Calculated properties

PBEsol gives the (11-20) surface of MgScAu2Si2 (P-6m2) (8.4 Å film) a WF of 4.37 eV.